Simulation summary

1. Zr-Fe-Ru compound Zr$_{2}$Fe$_{3}$Ru (P6$_{3}$/mmc): r2SCAN (remark: metallic, and in good metals electrons carry most of the heat) B/G 2.19, longitudinal wave velocity 5.52 km/s, transverse sound velocity 2.94 km/s, Debye sound velocity v$_{D}$ 3.29 km/s, θ$_{D}$ 394 K, κ$_{L}$,min 1.0 W m-1 K-1
2. scandium platinum silicide Sc$_{3}$Pt$_{7}$Si$_{4}$ (C2/m): r2SCAN (remark: metallic, and in good metals electrons carry most of the heat) B/G 2.56, longitudinal wave velocity 4.82 km/s, transverse sound velocity 2.44 km/s, Debye sound velocity v$_{D}$ 2.74 km/s, θ$_{D}$ 324 K, κ$_{L}$,min 0.85 W m-1 K-1